formula  symmetry  case  theory  remark  result
Rh (elemental rhodium)  Fm-3m  Y substituting for Rh at an intrinsic stacking fault (ISF) on (111)  PBEsol on r2SCAN geometries  not checked against measurements  segregation energy (on the site nearest the fault plane, negative if bound) -0.228 eV
BN (boron nitride)  F-43m  substitutional Bi solute on the N site at a coherent (111) twin boundary, a rotation twin, charge 0  HSE06 on r2SCAN geometries  not checked against measurements  segregation energy (on the site nearest the fault plane, negative if bound) -0.398 eV
Co/Si-terminated CoSi(100) with one Co atom 0.9 Å below the surface replaced by Mo  -  -  r2SCAN+rVV10 on rescaled rev-vdW-DF2 geometries  the same calculation in rev-vdW-DF2 missed its lab check on pure metals; the slab may have a lower magnetic state  segregation energy (from the like site 4.3 Å deep, negative if this site is favored) -1.05 eV
Cu (copper)  Fm-3m  substitutional Y solute on the Cu site at a coherent (111) twin boundary  PBEsol on r2SCAN geometries  not checked against measurements  segregation energy (on the site nearest the fault plane, negative if bound) -0.031 eV